DFT results

Compound; Space group; System; Method; Ionization energy [eV]
GaAl4P5; I-4; (100) surface, 4.3 Å film; HSE06@PBE; 6.19
rocksalt PbSe (110) surface; -; 13.2 Å thick film; GGA-PBE; 4.70